[DFT-LDA] polar o-ZrO₂ with 6.25% of the cations replaced by Ce, (001) film, +2% biaxial strain, Zr₃₀Ce₂O₆₄ SQS cell, single domain, axis 1 = long axis, axis 3 ∥ P (fluorite reference) (remark: not checked against measurements): piezoelectric constant e33 = -2.43 C/m², piezoelectric constant e31 = -2.15 C/m², piezoelectric constant e32 = -1.94 C/m², piezoelectric constant e15 = -0.38 C/m², piezoelectric constant e24 = 0.63 C/m²
[r2SCAN meta-GGA] hexagonal wurtzite Al₀.₆₇Sc₀.₃₃N with a cation-site Zn fraction of 4.17% and an anion-site O fraction of 4.17%, no applied stress, one SQS realization with cell contents Al₃₀Sc₁₆Zn₂N₄₆O₂, uniformly poled (one domain) (remark: not checked against measurements): piezoelectric constant e33 = 2.77 C/m², piezoelectric constant e31 = -0.72 C/m², piezoelectric constant e15 = -0.22 C/m², piezoelectric constant e31,f of a clamped film = -2.55 C/m²